DFT results

According to r2SCAN+rVV10, the reaction O-SiMe2(OMe)* + O3 → O-SiMe(OMe)(OOOMe)* (oxidant's insertion; following O-H* + SiMe2(OMe)2 → O-SiMe2(OMe)* + MeOH; the grafted Si is bonded to one O of the surface) on silanol-terminated SiO2(101) in the α-cristobalite structure, αOH = 4.9 OH/nm² (single silanols only) (1.63 nm² supercell) has a Si-O distance at the transition state (a bond that the reaction forms) of 1.95 Å, a C-O distance at the transition state (a bond that the reaction forms) of 3.04 Å, a Si-C distance at the transition state (a bond that the reaction breaks) of 2.07 Å and a lower bound on the transition state's imaginary frequency of 217 cm-1.